Computed values

| crystal | space group | case | theory | remark | result |
|---|---|---|---|---|---|
| orthorhombic lithium orthoniobate | Pmn2₁ | electrons | HSE06 with spin–orbit coupling | The electrons are so heavy that they may hop rather than move in bands, which the calculation assumes | thermoelectric power (TEP) at 600 K with doping of 1e+18 per cubic centimetre -811 uV/K; thermoelectric power (TEP) at 600 K with doping of 1e+19 per cubic centimetre -612 uV/K; thermoelectric power (TEP) at 600 K with doping of 1e+20 per cubic centimetre -414 uV/K; thermoelectric power (TEP) at 600 K with doping of 1e+21 per cubic centimetre -220 uV/K |
| half-Heusler HoNiBi | - | holes | r2SCAN with spin–orbit coupling | The undoped crystal's own electrons and holes change the coefficient by 10 μV/K or more up to 10¹⁸ per cm³ at 300 K, up to 10¹⁹ at 600 K and up to 10²⁰ at 900 K, and the second set's often at heavier doping and lower temperature too. Those values, of which some even have their sign reversed, hang on the gap, and on giving electrons and holes the same relaxation time. In the DFT code and without spin-orbit coupling, HSE06 gives these bands a gap of 0.30 eV | thermoelectric power (TEP) at 600 K with doping of 1e+18 per cubic centimetre 18 uV/K; thermoelectric power (TEP) at 600 K with doping of 1e+19 per cubic centimetre 131 uV/K; thermoelectric power (TEP) at 600 K with doping of 1e+20 per cubic centimetre 158 uV/K; thermoelectric power (TEP) at 600 K with doping of 1e+21 per cubic centimetre 53 uV/K |
| tetragonal ordered MgTe₀.₇₅Se₀.₂₅ | P4̄m2 | holes | r2SCAN with spin–orbit coupling | - | thermoelectric power (TEP) at 600 K with doping of 1e+18 per cubic centimetre 647 uV/K; thermoelectric power (TEP) at 600 K with doping of 1e+19 per cubic centimetre 451 uV/K; thermoelectric power (TEP) at 600 K with doping of 1e+20 per cubic centimetre 265 uV/K; thermoelectric power (TEP) at 600 K with doping of 1e+21 per cubic centimetre 115 uV/K |
| cubic As4 Sn3 | P4̄3m | electrons | HSE06 with spin–orbit coupling | - | thermoelectric power (TEP) at 600 K with doping of 1e+18 per cubic centimetre -536 uV/K; thermoelectric power (TEP) at 600 K with doping of 1e+19 per cubic centimetre -342 uV/K; thermoelectric power (TEP) at 600 K with doping of 1e+20 per cubic centimetre -171 uV/K; thermoelectric power (TEP) at 600 K with doping of 1e+21 per cubic centimetre -66 uV/K |
| orthorhombic tin(II) sulfide | Cmc2₁ | holes | r2SCAN with spin–orbit coupling | - | thermoelectric power (TEP) at 600 K with doping of 1e+18 per cubic centimetre 546 uV/K; thermoelectric power (TEP) at 600 K with doping of 1e+19 per cubic centimetre 350 uV/K; thermoelectric power (TEP) at 600 K with doping of 1e+20 per cubic centimetre 180 uV/K; thermoelectric power (TEP) at 600 K with doping of 1e+21 per cubic centimetre 93 uV/K |
| hexagonal diamond silicon | - | holes | HSE06 with spin–orbit coupling | - | thermoelectric power (TEP) at 600 K with doping of 1e+18 per cubic centimetre 527 uV/K; thermoelectric power (TEP) at 600 K with doping of 1e+19 per cubic centimetre 332 uV/K; thermoelectric power (TEP) at 600 K with doping of 1e+20 per cubic centimetre 152 uV/K; thermoelectric power (TEP) at 600 K with doping of 1e+21 per cubic centimetre 50 uV/K |
| aluminate sodalite Ca₄Al₆O₁₂S | - | holes | r2SCAN with spin–orbit coupling | The holes are so heavy that they may hop rather than move in bands, which the calculation assumes | thermoelectric power (TEP) at 600 K with doping of 1e+18 per cubic centimetre 825 uV/K; thermoelectric power (TEP) at 600 K with doping of 1e+19 per cubic centimetre 626 uV/K; thermoelectric power (TEP) at 600 K with doping of 1e+20 per cubic centimetre 428 uV/K; thermoelectric power (TEP) at 600 K with doping of 1e+21 per cubic centimetre 225 uV/K |
| monoclinic As2 Ba1 O8 Si1 | C2/m | holes | HSE06 with spin–orbit coupling | - | thermoelectric power (TEP) at 600 K with doping of 1e+18 per cubic centimetre 762 uV/K; thermoelectric power (TEP) at 600 K with doping of 1e+19 per cubic centimetre 563 uV/K; thermoelectric power (TEP) at 600 K with doping of 1e+20 per cubic centimetre 365 uV/K; thermoelectric power (TEP) at 600 K with doping of 1e+21 per cubic centimetre 168 uV/K |
| rhombohedral Al2 Se6 Zn3 | R3 | electrons | HSE06 with spin–orbit coupling | - | thermoelectric power (TEP) at 600 K with doping of 1e+18 per cubic centimetre -362 uV/K; thermoelectric power (TEP) at 600 K with doping of 1e+19 per cubic centimetre -176 uV/K; thermoelectric power (TEP) at 600 K with doping of 1e+20 per cubic centimetre -56 uV/K |
| monoclinic B1 F3 S2 | C2/c | electrons | HSE06 with spin–orbit coupling | - | thermoelectric power (TEP) at 600 K with doping of 1e+18 per cubic centimetre -764 uV/K; thermoelectric power (TEP) at 600 K with doping of 1e+19 per cubic centimetre -566 uV/K; thermoelectric power (TEP) at 600 K with doping of 1e+20 per cubic centimetre -368 uV/K; thermoelectric power (TEP) at 600 K with doping of 1e+21 per cubic centimetre -174 uV/K |
| orthorhombic Cu1 K2 P1 | Cmcm | holes | r2SCAN with spin–orbit coupling | The undoped crystal's own electrons and holes change the coefficient by 10 μV/K or more up to 10¹⁸ per cm³ at 900 K, and the second set's often at heavier doping and lower temperature too. Those values hang on the gap, and on giving electrons and holes the same relaxation time. r2SCAN usually makes a gap too narrow. HSE06 gives these bands a gap of 1.88 eV | thermoelectric power (TEP) at 600 K with doping of 1e+18 per cubic centimetre 765 uV/K; thermoelectric power (TEP) at 600 K with doping of 1e+19 per cubic centimetre 567 uV/K; thermoelectric power (TEP) at 600 K with doping of 1e+20 per cubic centimetre 371 uV/K; thermoelectric power (TEP) at 600 K with doping of 1e+21 per cubic centimetre 186 uV/K |
| LaOSe | Cmce | holes | HSE06 with spin–orbit coupling | - | thermoelectric power (TEP) at 600 K with doping of 1e+18 per cubic centimetre 576 uV/K; thermoelectric power (TEP) at 600 K with doping of 1e+19 per cubic centimetre 378 uV/K; thermoelectric power (TEP) at 600 K with doping of 1e+20 per cubic centimetre 182 uV/K; thermoelectric power (TEP) at 600 K with doping of 1e+21 per cubic centimetre 31 uV/K |
| tetragonal Ag1 F1 Se1 Sr1 | P4/nmm | electrons | HSE06 with spin–orbit coupling | - | thermoelectric power (TEP) at 600 K with doping of 1e+18 per cubic centimetre -430 uV/K; thermoelectric power (TEP) at 600 K with doping of 1e+19 per cubic centimetre -238 uV/K; thermoelectric power (TEP) at 600 K with doping of 1e+20 per cubic centimetre -86 uV/K |
| monoclinic Ba3 Mo1 O6 | P2₁/c | electrons | r2SCAN with spin–orbit coupling | - | thermoelectric power (TEP) at 600 K with doping of 1e+18 per cubic centimetre -669 uV/K; thermoelectric power (TEP) at 600 K with doping of 1e+19 per cubic centimetre -472 uV/K; thermoelectric power (TEP) at 600 K with doping of 1e+20 per cubic centimetre -280 uV/K; thermoelectric power (TEP) at 600 K with doping of 1e+21 per cubic centimetre -111 uV/K |
| monoclinic Cd1 K2 O7 P2 | C2/c | holes | HSE06 with spin–orbit coupling | - | thermoelectric power (TEP) at 600 K with doping of 1e+18 per cubic centimetre 744 uV/K; thermoelectric power (TEP) at 600 K with doping of 1e+19 per cubic centimetre 546 uV/K; thermoelectric power (TEP) at 600 K with doping of 1e+20 per cubic centimetre 351 uV/K; thermoelectric power (TEP) at 600 K with doping of 1e+21 per cubic centimetre 173 uV/K |
| H-lanthanum borate | P2₁/m | electrons | HSE06 with spin–orbit coupling | - | thermoelectric power (TEP) at 600 K with doping of 1e+18 per cubic centimetre -704 uV/K; thermoelectric power (TEP) at 600 K with doping of 1e+19 per cubic centimetre -505 uV/K; thermoelectric power (TEP) at 600 K with doping of 1e+20 per cubic centimetre -308 uV/K; thermoelectric power (TEP) at 600 K with doping of 1e+21 per cubic centimetre -120 uV/K |
| ErNbO4 | C2/c | holes | r2SCAN with spin–orbit coupling | - | thermoelectric power (TEP) at 600 K with doping of 1e+18 per cubic centimetre 745 uV/K; thermoelectric power (TEP) at 600 K with doping of 1e+19 per cubic centimetre 547 uV/K; thermoelectric power (TEP) at 600 K with doping of 1e+20 per cubic centimetre 351 uV/K; thermoelectric power (TEP) at 600 K with doping of 1e+21 per cubic centimetre 175 uV/K |
| orthorhombic Ba1 Ca1 Si1 | Pnma | holes | HSE06 with spin–orbit coupling | - | thermoelectric power (TEP) at 600 K with doping of 1e+18 per cubic centimetre 622 uV/K; thermoelectric power (TEP) at 600 K with doping of 1e+19 per cubic centimetre 485 uV/K; thermoelectric power (TEP) at 600 K with doping of 1e+20 per cubic centimetre 290 uV/K; thermoelectric power (TEP) at 600 K with doping of 1e+21 per cubic centimetre 121 uV/K |
| monoclinic calcium molybdate | C2/m | electrons | HSE06 with spin–orbit coupling | - | thermoelectric power (TEP) at 600 K with doping of 1e+18 per cubic centimetre -684 uV/K; thermoelectric power (TEP) at 600 K with doping of 1e+19 per cubic centimetre -486 uV/K; thermoelectric power (TEP) at 600 K with doping of 1e+20 per cubic centimetre -290 uV/K; thermoelectric power (TEP) at 600 K with doping of 1e+21 per cubic centimetre -111 uV/K |
| tetragonal F6 O1 Sr4 | P4₂/nmc | electrons | HSE06 with spin–orbit coupling | - | thermoelectric power (TEP) at 600 K with doping of 1e+18 per cubic centimetre -506 uV/K; thermoelectric power (TEP) at 600 K with doping of 1e+19 per cubic centimetre -310 uV/K; thermoelectric power (TEP) at 600 K with doping of 1e+20 per cubic centimetre -134 uV/K |
| monoclinic Ba1 O8 Pd1 S2 | C2/m | holes | HSE06 with spin–orbit coupling | The holes are so heavy that they may hop rather than move in bands, which the calculation assumes | thermoelectric power (TEP) at 600 K with doping of 1e+18 per cubic centimetre 784 uV/K; thermoelectric power (TEP) at 600 K with doping of 1e+19 per cubic centimetre 586 uV/K; thermoelectric power (TEP) at 600 K with doping of 1e+20 per cubic centimetre 387 uV/K; thermoelectric power (TEP) at 600 K with doping of 1e+21 per cubic centimetre 181 uV/K |
| rhombohedral Ag3 S3 Y1 | R3̄ | holes | r2SCAN with spin–orbit coupling | - | thermoelectric power (TEP) at 600 K with doping of 1e+18 per cubic centimetre 704 uV/K; thermoelectric power (TEP) at 600 K with doping of 1e+19 per cubic centimetre 506 uV/K; thermoelectric power (TEP) at 600 K with doping of 1e+20 per cubic centimetre 311 uV/K; thermoelectric power (TEP) at 600 K with doping of 1e+21 per cubic centimetre 128 uV/K |
| orthorhombic scandium vanadate | Cmcm | holes | r2SCAN with spin–orbit coupling | - | thermoelectric power (TEP) at 600 K with doping of 1e+18 per cubic centimetre 784 uV/K; thermoelectric power (TEP) at 600 K with doping of 1e+19 per cubic centimetre 586 uV/K; thermoelectric power (TEP) at 600 K with doping of 1e+20 per cubic centimetre 387 uV/K; thermoelectric power (TEP) at 600 K with doping of 1e+21 per cubic centimetre 189 uV/K |
| ZrAl3-type Pd₃Tl | I4/mmm | electrons | r2SCAN with spin–orbit coupling | The undoped crystal's own electrons and holes change the coefficient by 10 μV/K or more up to 10²¹ per cm³ at 300 K, up to 10²¹ at 600 K and up to 10²¹ at 900 K, and the second set's often at heavier doping and lower temperature too. Those values, of which some even have their sign reversed, hang on the overlap, and on giving electrons and holes the same relaxation time | thermoelectric power (TEP) at 600 K with doping of 1e+18 per cubic centimetre 3 uV/K; thermoelectric power (TEP) at 600 K with doping of 1e+19 per cubic centimetre 3 uV/K; thermoelectric power (TEP) at 600 K with doping of 1e+20 per cubic centimetre 2 uV/K; thermoelectric power (TEP) at 600 K with doping of 1e+21 per cubic centimetre -9 uV/K |